First-principles data

Formula  Space group  System  Functional  Remark  Result
(101) tetragonal copper zinc chloride Cu<sub>2</sub>ZnCl<sub>4</sub> surface  I-42m  9.5 Å thin film  SOGGA  -  electron affinity χ 3.80 eV
monoclinic strontium scandium copper telluride SrScCuTe<sub>3</sub>  P2<sub>1</sub>/m  -  PET-OMAD-S (machine-learned potential)  -  V/N 27.8 A^3/atom
tetragonal Rh-Sn compound Rh<sub>8</sub>Sn  I4/mmm  -  optPBE-vdW  -  electronic DOS in a window of about ±0.2 eV centered on the Fermi energy 1.606 states/eV per atom
(10-10) trigonal Ti-Nb-Ni-Zn compound TiNbNi<sub>2</sub>Zn<sub>2</sub> surface  P-3m1  14.7 Å thin film  r2SCAN+rVV10  -  E<sub>surf</sub> 2.78 J/m²
Pt8Sb  I4/mmm  neutral Pt vacancy (next to 10 Pt and 2 Sb), 27-atom cell  GGA-PBEsol  -  electronic DOS in a window of about ±0.4 eV centered on the Fermi energy 0.909 states/eV per atom
(010) monoclinic Ba<sub>4</sub>TeI<sub>4</sub> surface  C2/m  7.3 Å thin film  GGA-PBEsol  -  E<sub>surf</sub> 0.37 J/m²
(100) tetragonal Y-Pt-Zn-Al compound YPtZnAl<sub>2</sub> surface  I4mm  12.2 Å thin film  rev-vdW-DF2  -  electronic DOS in a window of about ±0.2 eV centered on the Fermi energy 0.682 states/eV per atom
tetragonal Hf-Ni-Ga compound Hf<sub>2</sub>Ni<sub>2</sub>Ga  P4/mbm  -  SevenNet-0 (machine-learned potential)  -  second-order elastic constant C<sub>44</sub> 35.50 GPa; isotropic Poisson ratio (VRH) 0.419; isotropic aggregate V<sub>P</sub> 4.093 km s⁻¹; transverse sound velocity v<sub>t</sub> of the polycrystalline aggregate 1.526 km s⁻¹; Debye temperature derived from elastic moduli 205.2 K
tetragonal Nb-W-Pt compound Nb<sub>6</sub>WPt  I4/mmm  neutral vacant niobium site (VNb) (14-fold site), 32-atom simulation cell  GGA-PBEsol  -  electronic DOS in a window of about ±0.4 eV centered on the Fermi energy 0.895 states/eV per atom
tetragonal Zr-Pd-Al compound ZrPdAl<sub>5</sub>  P4/mmm  zinc-on-aluminum substitution (ZnAl) (11-fold site), 1 out of 20  MACE-MPA-0 (machine-learned potential)  -  substitution energy 0.04 eV
(110) tetragonal Mg-Sc-Ru compound Mg<sub>3</sub>Sc<sub>4</sub>Ru surface  P4/mmm  11.4 Å thin film  BEEF-vdW  -  workfunction 3.69 eV
triclinic indium aluminum antimonide InAl<sub>9</sub>Sb<sub>10</sub>  P1  tin-on-aluminum substitution (SnAl) (site 9 of 9), 1 out of 18  GGA-PBEsol  -  substitution energy 0.98 eV
rhombohedral titanium vanadium oxide TiVO<sub>3</sub>  R32  neutral antisite titanium on the vanadium sublattice (Ti<sub>V</sub>), 40-atom simulation cell  TM  -  net magnetic moment of the simulation cell (spin only) 1 μ_B; maximum site-projected spin moment 1.924 μ_B
Ta2W3Mo2  C2/m  Hf substituting for Ta, 1 in 8  r2SCAN+rVV10+SOC  -  substitution energy 0.78 eV
(001) monoclinic yttrium tungsten nitride YWN<sub>3</sub> surface  C2/c  5.8 Å thin film  HSE  -  electron affinity χ 3.17 eV
monoclinic In<sub>4</sub>CdSb<sub>4</sub>Se  Cm  -  GGA-PBEsol  doubtful: the k-mesh, or the interpolation on it, may be too coarse  length of lattice vector a 7.874 Å; lattice constant b 4.605 Å